DFT results

Q: What does LDA+U give for the (001) surface of monoclinic Ni2PtF8 [C2/m, monoclinic] (12.5 Å film) (remark: not the ground state)?
A: The electron affinity is 5.70 eV.

Task: estimate the PBEsol result for the (010) surface of monoclinic magnesium sesquicarbide [C2/m, monoclinic] (9.3 Å film).
Answer: surface energy 0.78 J/m²

Task: estimate the PET-MAD-S 1.6 (machine-learned potential) result for the (11-20) surface of CaPtGa [P-6m2] (8.6 Å film).
Answer: surface energy 1.07 J/m²

Q: What does PBEsol give for the (110) surface of CoPt2Ni4 [C2/m] (10.0 Å film)?
A: The surface energy is 2.66 J/m².

Task: estimate the optB88-vdW result for AlB2-type ZrB2 [P6/mmm].
Answer: density of states within about 0.2 eV of the Fermi level 0.106 states/eV per atom

Task: estimate the TASK result for a two-dimensional (2D) nanosheet of trigonal ScAgP2Se6 [P-31c, trigonal] (3 layers) (remark: doubtful: the cell may not be fully relaxed).
Answer: electron affinity 3.61 eV

Q: What does HSE03 give for cubic Nb6IrSn [Pm-3, cubic]?
A: The density of states within about 0.4 eV of the Fermi level is 0.862 states/eV per atom.

Q: What does PBEsol+U give for the Bi_V defect (site 2 of 3) in trigonal Ba5V5O14 [P-3m1, trigonal] (1 in 5)?
A: The density of states within about 0.4 eV of the Fermi level is 0.201 states/eV per atom, the spin polarisation near the Fermi level is 3.63 %, the net spin moment of the cell is 2.813 μB and the largest spin moment on one atom is 1.625 μB.

Task: estimate the r2SCAN+SOC result for Li substituting for Ga (site 2 of 3) in La2Zn3Ga4Sn [C222] (1 in 12).
Answer: substitution energy 0.29 eV

Task: estimate the r²SCAN result for hexagonal ZrAu2Al [P6_3/mmc, hexagonal].
Answer: density of states within about 0.2 eV of the Fermi level 0.503 states/eV per atom

Q: What does r²SCAN give for the (001) surface of Mg2GaAl2 [P2/m] (13.8 Å film)?
A: The surface energy is 1.02 J/m².

Task: estimate the r2SCAN+SOC result for Cl substituting for S (site 1 of 3) in PdNb2S6 [C2/m] (16.7% Cl).
Answer: density of states within about 0.4 eV of the Fermi level 0.325 states/eV per atom

Task: estimate the r²SCAN result for the W_Ta defect (14-fold site) in rhombohedral Ta6MnAl6 [R-3m, rhombohedral] (1 in 24) (remark: not the ground state).
Answer: density of states within about 0.4 eV of the Fermi level 0.539 states/eV per atom, spin polarisation near the Fermi level -19.63 %, net spin moment of the cell 11.66 μB and largest spin moment on one atom 3.059 μB

Task: estimate the PET-OMat-S (machine-learned potential) result for Zn substituting for Ge (site 1 of 2) in SrLaRu2Ge2 [P4mm] (1 in 8).
Answer: substitution energy 1.43 eV

Task: estimate the rVV10 result for O substituting for F (next to 1 As) in CuAsF5 [C2/c] (1 in 20) (remark: not the ground state).
Answer: net spin moment of the cell 5 μB and largest spin moment on one atom 0.958 μB

Task: estimate the MACE-MPA-0 (machine-learned potential) result for orthorhombic TaW2Sn [Ama2, orthorhombic].
Answer: shear modulus (Hill average) 87.00 GPa, Young's modulus (Hill average) 236.5 GPa, highest zone-centre vibration of the computed cell 182.3 cm⁻¹, energy of mixing from W3Sn and Ta3Sn in the Pm-3n structure -63.81 meV/atom, Poisson's ratio (Hill average) 0.359 and longitudinal speed of sound in a polycrystal 4.966 km/s

Q: What does HSE06 give for the Lu_La defect in rhombohedral BaLa2RuO6 [R-3, rhombohedral] (1 in 8) (remark: doubtful)?
A: The calculated widest gap near the Fermi level is 2.094 eV.

Task: estimate the SOGGA result for the Hf_Zr defect (16-fold site) in monoclinic Zr4CuN2 [P2_1/m, monoclinic] (1 in 16).
Answer: density of states within about 0.4 eV of the Fermi level 0.519 states/eV per atom

Task: estimate the PET-MAD-S 1.6 (machine-learned potential) result for the neutral Pd_Zn defect in tetragonal RhPdZnGa [P4mm, tetragonal] (32-atom cell, from the pure elements).
Answer: formation energy 0.84 eV

Q: What does HSE06 give for the (101) surface of tetragonal HfTaAg [P4/nmm, tetragonal] (12.8 Å film)?
A: The density of states within about 0.2 eV of the Fermi level is 0.725 states/eV per atom.

Q: What does PBEsol give for hexagonal Mn2ZnC [P6_3/mmc, hexagonal]?
A: The density of states within about 0.4 eV of the Fermi level is 0.686 states/eV per atom, the spin polarisation near the Fermi level is 8.92 % and the largest spin moment on one atom is 1.837 μB.

Task: estimate the PBEsol result for the Ge_Ga defect (site 2 of 6) in trigonal Ga3AlP3Sb [P3m1, trigonal] (1 in 18).
Answer: substitution energy 1.02 eV

Q: What does PBEsol give for the (110) surface of cubic MgZrPtAg [F-43m, cubic] (7.0 Å film)?
A: The calculated band gap is 0.00 eV.

Q: What does rev-vdW-DF2 give for Sn3Si2GeN8 [Cm]?
A: The hole mass (harmonic mean over directions) is 0.705 m_e.